{"compound": "amorphous HfO2 on amorphous In3GaZn2O8", "system": "O atom (bonded to 2 Hf at 1.97 to 2.04 Å and 1 Zn at 2.08 Å; 2.5 Å from the defect's centre; 1.6 Å into the amorphous HfO2 from the interface) at interstitial O (charge -2; 0.7 Å into the amorphous HfO2 from the interface) in a stack", "method": "HSE06 ΔSCF", "remark": "atoms' shifts narrowly missed their lab check; one small model of the interface; includes a wider rearrangement of the stack", "O 1s BE shift (reference: mean peak position inside the amorphous HfO2, defect absent) [eV]": -1.02}